| Formula | Space group | Case | Functional | Remark | Result |
|---|---|---|---|---|---|
| Cs2HfTaON3 | Pbca | - | r2SCAN meta-GGA | - | magnetic moment 0.0 μB per atom |
| LiSrAlSb2 | P3m1 | - | r2SCAN meta-GGA | - | shear modulus 26 GPa; modulus of elasticity 65 GPa |
| MoNiB | Pnma | - | r2SCAN meta-GGA | - | K0 310 GPa |
| Pt9AuAs2Se6(10-2) surface | P1 | - | DFT (PBEsol) | - | surface energy σ 0.9 J m-2 |
| MgGeAs2 | P-4m2 | - | r2SCAN meta-GGA | - | heat of formation -0.3 eV atom⁻¹ |
| Hf3O3N2 | Cmcm | - | r2SCAN meta-GGA | - | m*e along the lightest axis 0.49 m_0; electron effective mass in the heaviest direction 18.43 m_0; energy of the next band above the CBM at the same k-point, relative to the CBM 0.04 eV; smallest splitting between the lowest and next conduction bands near the conduction band minimum 0.00 eV; absolute CBM offset between spin channels 0.00 eV; lowest hole effective mass in any crystal direction 0.82 m_0 |
| AgBe2AlO4 | R-3m | temperature: 300 | r2SCAN meta-GGA | - | c-axis lattice thermal conductivity at 300 K from the Boltzmann transport equation with r2SCAN 27.49 W/m·K |
| LuTiO3 | Pnma | - | Boltzmann equation in r²SCAN+U | without scattering by spins | ratio of maximum to minimum directional lattice thermal conductivity at 300 K from the Boltzmann transport equation with r2SCAN+U 1.24; lattice thermal conductivity along the least conductive direction at 300 K (BTE, r2SCAN+U) 4.09 W/m·K; mean phonon thermal conductivity κph at 300 K calculated using r2SCAN with a Hubbard U correction 4.50 W/m·K |